Computed values

According to r2SCAN, La6SnO12 (space group P-1) has a total spin moment (SOC included) of 1.99 μB per formula unit.
According to r2SCAN+rVV10, the 193Ir Mössbauer spectrum of K2AgIrCl6 (space group R-3) has an Ir quadrupole splitting of -0.23 mm/s, an iridium electric field gradient (Vzz) of -1.52 ×10²¹ V/m² and a η of the EFG at Ir of 0.00.
According to r2SCAN+rVV10 shifted to the HSE06 gap, C12H7FeNO3S3 (space group P2_1) has a 589 nm absorption coefficient due to k-conserving transitions of 17 per μm.
At the r2SCAN+SOC level, hole transport in NaLi3Si6 (space group Pnma) (remark: The undoped crystal's own electrons and holes change the coefficient by 10 μV/K or more up to 10¹⁸ per cm³ at 300 K, up to 10¹⁹ at 600 K and up to 10²⁰ at 900 K, and the second set's often at heavier doping and lower temperature too. Those values hang on the gap, and on giving electrons and holes the same relaxation time. r2SCAN usually makes a gap too narrow. HSE06 gives these bands a gap of 0.47 eV) shows a maximum power factor divided by relaxation time at 900 K of 15 ×10¹⁰ W/(m K² s).